{"compound": "the gas-phase dissociative ionization e⁻ + InMeI2 → InMeI⁺ + I + 2 e⁻", "method": "B2GP-PLYP-D3(BJ)//ωB97X-D3(BJ)", "remark": "not checked against measurements", "thermochemical threshold energy at 0 K [eV]": 9.47}
{"compound": "gas-phase dissociative ionization e⁻ + HfCpBr → HfBr + Cp⁺ + 2 e⁻", "method": "r²SCAN-D4//ωB97X-D3(BJ)", "remark": "not checked against measurements; a ground state's spin is unsure", "thermochemical threshold energy at 0 K [eV]": 12.96}
{"compound": "reaction MoO₂Cl₂(py)(g) + e⁻ → MoO₂Cl(py)(g) + Cl⁻(g)", "system": "py: pyridine", "method": "PBE0-D3(BJ)//ωB97X-D3(BJ)", "remark": "not checked against measurements", "thermochemical threshold energy at 0 K [eV]": -0.27}
{"compound": "the gas-phase ion-pair formation e⁻ + B(OH2) → B⁻ + H2O⁺ + e⁻", "method": "B2GP-PLYP-D3(BJ)//ωB97X-D3(BJ)", "remark": "not checked against measurements; the neutral has a lower form", "thermochemical threshold energy at 0 K [eV]": 12.43}
{"compound": "H atom loss on electron ionization of gaseous CF₃CF₂CH₃ leaving a rearranged CF₃CF₂CH₂⁺ cation and 2 free electrons", "system": "parent molecule: 1,1,1,2,2-pentafluoropropane", "method": "r²SCAN-D4//ωB97X-D3(BJ)", "thermochemical threshold energy at 0 K [eV]": 12.39}
{"compound": "gas-phase dissociative electron attachment e⁻ + Nb(O)Me3 → NbMe3 + O⁻", "method": "ωB97M-V//ωB97X-D3(BJ)", "remark": "not checked against measurements; unsure, as CCSD(T) disagrees", "thermochemical threshold energy at 0 K [eV]": 6.49}
{"compound": "gas-phase dissociative attachment (e + W(CO)₂(NO) → NO⁻ + W(CO)₂)", "method": "r²SCAN-D4//ωB97X-D3(BJ)", "remark": "not checked against measurements", "thermochemical threshold energy at 0 K [eV]": 3.36}
{"compound": "gas-phase ion-pair dissociation e⁻ + WH₂Cl₃ → WH₂Cl₂⁺ + Cl⁻ + e⁻", "method": "PBE0-D3(BJ)//ωB97X-D3(BJ)", "remark": "not checked against measurements; a structure keeps a stray imaginary mode", "thermochemical threshold energy at 0 K [eV]": 8.27}
{"compound": "gas-phase dissociative electron attachment e⁻ + SiMe2(iBu) → SiMe(iBu) + CH3⁻", "method": "B2GP-PLYP-D3(BJ)//ωB97X-D3(BJ)", "remark": "not checked against measurements", "thermochemical threshold energy at 0 K [eV]": 2.72}
{"compound": "dissociative electron attachment to gas-phase SiOF(OH) yielding SiO(OH)⁻ + F", "method": "ωB97M-V//ωB97X-D3(BJ)", "remark": "not checked against measurements", "thermochemical threshold energy at 0 K [eV]": 3.69}
{"compound": "gas-phase EI fragmentation pathway MnBr(CO)₂ + e⁻ → [MnBr(CO)]⁺ + CO + 2e⁻", "method": "r²SCAN-D4//ωB97X-D3(BJ)", "remark": "not checked against measurements", "thermochemical threshold energy at 0 K [eV]": 8.31}
{"compound": "gas-phase EI fragmentation pathway PbI₃ + e⁻ → PbI₂ + I⁺ + 2e⁻", "method": "B2GP-PLYP-D3(BJ)//ωB97X-D3(BJ)", "remark": "not checked against measurements", "thermochemical threshold energy at 0 K [eV]": 10.92}
{"compound": "gas-phase dissociative electron attachment e⁻ + CoCp(CNMe) → Co(CNMe) + Cp⁻", "system": "CNMe: methyl isocyanide", "method": "B2GP-PLYP-D3(BJ)//ωB97X-D3(BJ)", "remark": "not checked against measurements", "thermochemical threshold energy at 0 K [eV]": 2.24}
{"compound": "dissociative electron attachment to gas-phase GeH₃I yielding GeH₂I⁻ + H", "method": "PBE0-D3(BJ)//ωB97X-D3(BJ)", "remark": "not checked against measurements", "thermochemical threshold energy at 0 K [eV]": 0.85}
{"compound": "the gas-phase dissociative ionization e⁻ + SiF2I2 → SiF2I⁺ + I + 2 e⁻", "method": "PBE0-D3(BJ)//ωB97X-D3(BJ)", "remark": "not checked against measurements", "thermochemical threshold energy at 0 K [eV]": 11.37}
{"compound": "gas-phase ion-pair formation e⁻ + Y(tBu)Cl2 → YCl2⁻ + tBu⁺ + e⁻", "method": "ωB97M-V//ωB97X-D3(BJ)", "remark": "not checked against measurements", "thermochemical threshold energy at 0 K [eV]": 7.57}
{"compound": "gas-phase EI fragmentation pathway GeF(OH) + e⁻ → Ge(OH) + F⁺ + 2e⁻", "method": "CCSD(T)//ωB97X-D3(BJ)", "remark": "not checked against measurements", "thermochemical threshold energy at 0 K [eV]": 23.01}
{"compound": "gas-phase dissociative ionization e⁻ + BMe(NEt2) → B(NEt2) + CH3⁺ + 2 e⁻", "method": "ωB97M-V//ωB97X-D3(BJ)", "remark": "not checked against measurements", "thermochemical threshold energy at 0 K [eV]": 12.55}
{"compound": "dissociative electron attachment to gas-phase GeH₃(SH) producing GeH₃⁻ and SH", "method": "r²SCAN-D4//ωB97X-D3(BJ)", "remark": "not checked against measurements", "thermochemical threshold energy at 0 K [eV]": 1.61}
{"compound": "gas-phase ion-pair process e⁻ + MgCl(OH) → MgCl⁺ + OH⁻ + e⁻", "method": "CCSD(T)//ωB97X-D3(BJ)", "remark": "not checked against measurements", "thermochemical threshold energy at 0 K [eV]": 10.64}
{"compound": "the gas-phase dissociative ionization e⁻ + Co(SiCl3)(CO)3 → Co(SiCl3)(CO)2⁺ + CO + 2 e⁻", "method": "ωB97M-V//ωB97X-D3(BJ)", "remark": "not checked against measurements; far from the other functionals; the double hybrid and the other functionals disagree", "thermochemical threshold energy at 0 K [eV]": 8.21}
{"compound": "the gas-phase ion-pair formation e⁻ + CF3CF2CH3 → CH3CFCF3⁺ + F⁻ + e⁻", "system": "parent molecule: 1,1,1,2,2-pentafluoropropane", "method": "PBE0-D3(BJ)//ωB97X-D3(BJ)", "remark": "not checked against measurements", "thermochemical threshold energy at 0 K [eV]": 10.23}
{"compound": "the gas-phase dissociative ionization e⁻ + Zn(SiH3)2 → Zn(SiH3)⁺ + SiH3 + 2 e⁻", "method": "CCSD(T)//ωB97X-D3(BJ)", "remark": "not checked against measurements", "thermochemical threshold energy at 0 K [eV]": 9.72}
{"compound": "electron-impact fragmentation of GaH(OH₂) gas into the anion GaH⁻ and the cation H₂O⁺", "method": "CCSD(T)//ωB97X-D3(BJ)", "remark": "not checked against measurements", "thermochemical threshold energy at 0 K [eV]": 12.66}